Simulation summary

| formula | symmetry | system | method | remark | ΔE_sub [eV] |
|---|---|---|---|---|---|
| trigonal Nb1 S3 Se5 W3 | P3m1, trigonal | Cl(S) defect (site 1 of 3), 1 in 9 | HSE06+D3(BJ) | - | 1.15 |
| tetragonal Ba1 O6 Sc2 Sr2 | I4/mmm, tetragonal | Ca(Sr) defect, 1 in 6 | PBEsol | - | 0.20 |
| Zr4NiCu | I422 | Nb substituting for Zr, 1 in 16 | r2SCAN+SOC | doubtful: it includes the strain energy of another functional's geometry | 0.37 |
| tetragonal Sb5 Sr8 Te1 | I-4, tetragonal | Ca(Sr) defect (site 1 of 2), 1 in 16 | PET-OMat-S (machine-learned potential) | - | 0.14 |
| Ag2Al | P2/m | Hg substituting for Ag (next to 10 Ag and 2 Al), 1 in 16 | OFR2 | doubtful: it includes the strain energy of another functional's geometry | 0.39 |
| trigonal Hf3 S5 Se5 Sn2 | P3m1, trigonal | In(Sn) defect (site 2 of 2), 1 in 6 | BEEF-vdW | doubtful: it includes the strain energy of another functional's geometry | 0.37 |
| triclinic Ag2 Ba1 S1 Si1 Te3 | P1, triclinic | Sb(S) defect, 1 in 4 | PBEsol | - | 2.18 |
| BaAg3Te3 | R-3 | I substituting for Te, 1 in 12 | r2SCAN | - | -1.20 |
| orthorhombic Be1 Cd1 Se2 | Pmn21, orthorhombic | Au(Be) defect, 1 in 8 | PET-MAD-S 1.6+D3(BJ) (machine-learned potential) | - | 2.35 |
| monoclinic Mo3 Nb1 S3 Se5 | Cm, monoclinic | Bi(Se) defect (site 3 of 5), 1 in 10 | HSE06+D3(BJ) | - | 2.17 |
| Ag4Cl3Br | I-42m | S substituting for Cl (site 2 of 2), 1 in 12 | PBEsol | - | 1.23 |
| Ge3N4 | P31c | V substituting for Ge (site 2 of 2), 1 in 12 | HSE06 | doubtful: it includes the strain energy of another functional's geometry | -1.48 |
| orthorhombic Al1 In3 N6 Sc2 | Pmm2, orthorhombic | P(N) defect (site 4 of 6), 1 in 12 | SevenNet-0 (machine-learned potential) | - | 2.56 |
| tetragonal Mo1 Ru1 Ta1 V1 | P4mm, tetragonal | Re(Mo) defect, 1 in 8 | PBEsol | - | -0.37 |
| Sr2ZnSi2O7 | P-421m | Mg substituting for Zn, 1 in 4 | PBEsol | - | -2.61 |
| rhombohedral Cr1 Na1 Se2 | R3m, rhombohedral | As(Se) defect (site 2 of 2), 1 in 14 | r2SCAN+rVV10 | doubtful: it includes the strain energy of another functional's geometry | 2.08 |
| cubic silver tetracyanoborate | P-43m, cubic | Au(Ag) defect, 1 in 4 | SevenNet-0 (machine-learned potential) | - | 0.65 |
| BaCaAg2Zn2 | C2/m | Mg substituting for Ca, 1 in 4 | vdW-DF-C09 | doubtful: it includes the strain energy of another functional's geometry | 0.42 |
| La6As3TeSe2 | P-1 | S substituting for Se, 1 in 6 | MACE-MPA-0 (machine-learned potential) | - | -0.10 |
| tetragonal Ga2 In3 N5 | I-4m2, tetragonal | Ge(Ga) defect, 1 in 10 | r2SCAN | - | 1.09 |
| ruthenium | - | Sb(Ru) defect, 1 in 36 | BEEF-vdW | doubtful: it includes the strain energy of another functional's geometry | 0.79 |
| rhombohedral perovskite lanthanum gallate | - | Ge(Ga) defect, 1 in 6 | r2SCAN | - | 3.01 |
| monoclinic O6 Sr2 Te1 Zn1 | C2/m, monoclinic | N(O) defect (5-fold site), 1 in 24 | SevenNet-0+D3(BJ) (machine-learned potential) | - | 4.80 |
| Pb3Sn2S2Te3 | Cm | Al substituting for Sn (next to 3 S and 3 Te), 1 in 6 | HSE06 | doubtful: it includes the strain energy of another functional's geometry | -0.03 |